crystal	symmetry	case	theory	remark	result
MgTiH6	R-3	-	PBEsol	without LO-TO splitting	top optical phonon 1666 cm⁻¹
WZr6	R-3, rhombohedral	-	EAM (force field)	-	elastic constant C11 196.3 GPa; elastic constant C12 94.16 GPa; elastic constant C13 64.12 GPa; elastic constant C33 242.7 GPa; elastic constant C44 26.37 GPa
Au2InLaZn2	C2/m, monoclinic	-	HSE06	-	density of states within about 0.2 eV of the Fermi level 0.420 states/eV per atom; shear modulus (Hill average) 28.65 GPa; Young's modulus (Hill average) 76.64 GPa; Poisson's ratio (Hill average) 0.337; longitudinal speed of sound in a polycrystal 3.388 km/s; transverse speed of sound in a polycrystal 1.679 km/s
Ga2In4SSe5	P3m1, trigonal	-2.4% [1-100] uniaxial strain	HSE06+D3	-	computed smallest direct gap 1.504 eV